Calculated properties

Q: What does r2SCAN+rVV10 give for an isolated slab of 6 cation layers cleaved from bulk rutile GeO2 (P42/mnm) along the (101) plane (2 adsorbed HCl per face in a 2×1 cell (46 Å²)) (remark: not checked against measurements)?
A: The mean surface M–(μ_2-OH) distance is 1.90 angstrom and the average Bader charge on surface OH groups coordinated to 2 metal atoms is -0.63 e.